First-principles data

gas-phase dissociative electron attachment e⁻ + ZnH(NEtMe) → Zn(NEtMe) + H⁻
functional: CCSD(T)//ωB97X-D3(BJ)
remark: not checked against measurements
thermochemical threshold energy at 0 K: 2.80 eV

the gas-phase dissociative electron attachment e⁻ + Ta(vinyl)Cl4 → Ta(vinyl)Cl3 + Cl⁻
functional: ωB97M-V//ωB97X-D3(BJ)
remark: not checked against measurements
thermochemical threshold energy at 0 K: 0.10 eV

reaction CrOBr2(g) + e⁻ → CrOBr⁺(g) + Br⁻(g) + e⁻
functional: ωB97M-V//ωB97X-D3(BJ)
remark: not checked against measurements; a ground state's spin is unsure
thermochemical threshold energy at 0 K: 8.80 eV

dissociative electron attachment to gas-phase Fe(CO)(NO) forming NO⁻ and Fe(CO)
functional: r2SCAN-D4//ωB97X-D3(BJ)
remark: not checked against measurements; the double hybrid and the other functionals disagree; a ground state's spin is unsure
thermochemical threshold energy at 0 K: 2.50 eV

reaction P(NH2)3(g) + e⁻ → P(NH2)2⁺(g) + NH2(g) + 2e⁻
functional: r2SCAN-D4//ωB97X-D3(BJ)
remark: not checked against measurements
thermochemical threshold energy at 0 K: 9.37 eV

loss of F⁻ from AsHF on gas-phase electron attachment to leave neutral AsH
functional: ωB97M-V//ωB97X-D3(BJ)
remark: not checked against measurements
thermochemical threshold energy at 0 K: 0.90 eV

gas-phase ion-pair formation e⁻ + BMe(NMe2) → B(NMe2)⁺ + CH3⁻ + e⁻
functional: CCSD(T)//ωB97X-D3(BJ)
remark: not checked against measurements
thermochemical threshold energy at 0 K: 11.17 eV

the gas-phase dissociative electron attachment e⁻ + Co(CO)(NO)(N2) → Co(CO)(N2) + NO⁻
functional: B2GP-PLYP-D3(BJ)//ωB97X-D3(BJ)
remark: not checked against measurements; the double hybrid and the other functionals disagree; spin-contaminated
thermochemical threshold energy at 0 K: 0.55 eV

gas-phase dissociative electron attachment e⁻ + Nb(NtBu)(OH) → Nb(OH) + NtBu⁻
functional: PBE0-D3(BJ)//ωB97X-D3(BJ)
remark: not checked against measurements; a ground state's spin is unsure
thermochemical threshold energy at 0 K: 4.94 eV

gas-phase ion-pair formation e⁻ + MoCpH → MoH⁺ + Cp⁻ + e⁻
functional: r2SCAN-D4//ωB97X-D3(BJ)
remark: not checked against measurements; a ground state's spin is unsure
thermochemical threshold energy at 0 K: 9.00 eV

Co(CO)4⁺ formation from gas-phase CoH(CO)4 (e⁻ + CoH(CO)4 → Co(CO)4⁺ + H + 2e⁻)
functional: B2GP-PLYP-D3(BJ)//ωB97X-D3(BJ)
remark: not checked against measurements; the double hybrid and the other functionals disagree; a ground state's spin is unsure
thermochemical threshold energy at 0 K: 11.60 eV

the gas-phase dissociative ionization e⁻ + HI → I⁺ + H + 2 e⁻
functional: r2SCAN-D4//ωB97X-D3(BJ)
remark: not checked against measurements
thermochemical threshold energy at 0 K: 13.36 eV